{"formula": "TiCu₂Ag₂Se₄", "sg": "I4̄2m", "xc": "WC", "remark": "doubtful: it includes the strain energy of another functional's geometry", "formation energy [eV atom⁻¹]": -0.43}
{"formula": "AuSc₃", "sg": "Pm3̄n", "xc": "GGA-PBEsol", "bulk modulus B0 [GPa]": 81}
{"formula": "W2CGe", "sg": "R3m", "xc": "GGA-PBEsol", "lowest optical-branch frequency at the BZ center (negative for an imaginary mode) [cm-1]": 95.82, "phonon-induced electrical resistivity parallel to the basal plane at room temperature [μΩ cm]": 52.59, "phonon contribution to the c-axis resistivity at room temperature [μΩ cm]": 62.83, "electron-phonon mass enhancement parameter λ": 1.594, "conduction-electron mean free path at room temperature [nm]": 1.788}
{"formula": "AlIrRuHf", "sg": "F4̄3m", "case": "+1% uniaxial strain along [111]", "xc": "r2SCAN meta-GGA", "average volume per atom [Å3/atom]": 15.3}
{"formula": "SrCuSb", "sg": "P63/mmc", "xc": "optB86b-vdW", "average DOS within approximately ±0.4 eV of the Fermi level [states/eV per atom]": 0.248}
{"formula": "Bi₂BaO₄", "sg": "C2/m", "case": "+2.4% biaxial strain in the (100) plane", "xc": "HSE06+D3(BJ)", "lowest optical-branch frequency at the BZ center (negative for an imaginary mode) [cm-1]": 41.78}
{"formula": "In₃Pd₂Ni", "sg": "P3̄m1", "xc": "SevenNet-0 (machine-learned potential)", "bulk modulus B0 [GPa]": 113}
{"formula": "PbZnCu₂Se₄", "sg": "I4̄2m", "xc": "r2SCAN meta-GGA", "formation energy [eV atom⁻¹]": -0.41}
{"formula": "GaCsSbH", "sg": "P3m1", "xc": "r2SCAN+D4", "effective mass of electrons [mₑ]": 0.07}
{"formula": "TiHfN₂O", "sg": "I4mm", "xc": "GGA-PBEsol", "elastic stiffness constant C33 [GPa]": 269.2, "elastic stiffness constant C44 [GPa]": 22.36, "VRH Poisson's ratio": 0.382, "polycrystalline longitudinal sound velocity [km s⁻¹]": 6.266, "transverse elastic wave velocity in the polycrystal [km s⁻¹]": 2.743, "elastic Debye temperature θD [K]": 369.7}
{"formula": "ZnHg₂CdTeS₃", "sg": "Amm2", "xc": "PET-MAD-S 1.6 (machine-learned potential)", "lowest optical-branch frequency at the BZ center (negative for an imaginary mode) [cm-1]": 18.55}
{"formula": "Bi₂In₄Ba", "sg": "C2/m", "xc": "r2SCAN meta-GGA", "bulk modulus B0 [GPa]": 29}
{"formula": "GaInCu₂S₄", "sg": "I4̄", "xc": "r2SCAN meta-GGA", "average volume per atom [Å3/atom]": 19.9}
{"formula": "ZrSn2O6", "sg": "P-31m", "xc": "vdW-DF3-opt1", "remark": "doubtful", "harmonic mean of the directional hole effective masses [mₑ]": 1.236}
{"formula": "indium(II) oxide", "sg": "I4/mmm", "xc": "OFR2", "calculated energy gap [eV]": 0.70}
{"formula": "Zn₃HgCdS₅", "sg": "R3m", "xc": "GGA-PBEsol", "remark": "doubtful: the k-mesh, or the interpolation on it, may be too coarse", "lattice thermal conductivity κL along c at room temperature [W m⁻¹ K⁻¹]": 1.076}